Calculated properties

* VNO (space group P2_1/c, No. 14): GGA-PBEsol mean V-site bond distance (CN = 7) 1.969 angstrom
* ZrVO4 (space group Pc, No. 7): r²SCAN mean V-site bond distance (CN = 7) 2.118 angstrom